Computed values

tetragonal Ru3WTa4 [I4/mmm], V_Ta (q = 0), supercell size: 32 atoms, reference: pure elements by r2SCAN -> formation enthalpy 1.87 eV
hexagonal Al5Rh2 [P63/mmc], W_Rh (12-fold site), 1 of 8 replaced by vdW-DF2 (remark: doubtful: it includes the strain energy of another functional's geometry) -> ΔE_sub 2.56 eV
orthorhombic MoTaB [Cmcm], (001) surface plane, thickness t = 6.3 Å by r2SCAN -> work function 3.84 eV
Fe2CrO5 [C2/c], neutral Fe vacancy, 48-atom cell by HSE06 (remark: doubtful: the cells may be in different spin or electronic states, so their differences needn't come from the stated change) -> total spin magnetic moment of the cell 2 μ_B, largest local spin magnetic moment μ_spin 2.578 μ_B
tetragonal Ga4InAs2Sb3 [I-4m2], (100) surface plane, thickness t = 6.4 Å by r2SCAN -> E_vac − E_VBM 4.69 eV
orthorhombic Sn2CuBa [Cmcm] by LDA -> calculated E_gap 0.00 eV
monoclinic Mo3Ti4 [C2/m], (110) surface plane, thickness t = 8.0 Å by HSE06 -> work function 3.45 eV
trigonal AlInPSb [P3m1], (11-20) surface plane, thickness t = 4.2 Å by HISS -> conduction band minimum below the vacuum level 3.55 eV
BiZrSc, (001) thin film, thickness ≈ 8 Å, indices referred to the ordered cell, Hf substituted for the outermost Sc by LDA -> density of electronic states g(E) within roughly 0.2 eV on either side of the Fermi level 1.132 states/eV per atom
Rh2PdAl3 [P4/mmm], Au substituting for Pd, 1 in 4 by LAK -> density of electronic states g(E) within roughly 0.4 eV on either side of the Fermi level 0.289 states/eV per atom
monoclinic Bi2AuPtBa [P21/m], (010) surface plane, thickness t = 9.8 Å by r2SCAN -> work function 3.66 eV
monoclinic BiCuTlCl6 [C2], (100) surface plane, thickness t = 13.8 Å by HSE06 -> average distance from each atom to its closest neighbor 2.482 Å, extent of the slab's atomic coordinates along the surface normal 13.08 Å, minimum nearest-neighbour distance 2.217 Å
L12-ordered Pt3Cr, (111) surface plane, thickness t = 8.9 Å by SevenNet-0 (machine-learned potential) -> surface formation energy 1.26 J/m2
tetragonal Pt2Mg [I41/amd] by r²SCAN+SOC -> density of electronic states g(E) within roughly 0.4 eV on either side of the Fermi level 0.449 states/eV per atom
monoclinic Ni2MnS6 [C2/m], atomically thin sheet, 1 ML by r2SCAN -> largest local spin magnetic moment μ_spin 3.035 μ_B
triclinic Sn4Ge10SiC [P1] by r2SCAN -> enthalpy of formation 0.18 eV per atom